First-principles data

crystal, system, method, remark, shortest nonbonded distance from adsorbate Cl to surface H [Å], largest change in Si-Cl bond length on adsorption [Å], largest change in Si-H bond length on adsorption [Å]
"SiHCl₃ at the θ-TaN(0001) surface, fully NH-terminated on the next N sites", "molecular adsorbate, areal density 1.12 nm⁻²", r2SCAN+rVV10, an idealized termination, 2.76, 0.001, 0.000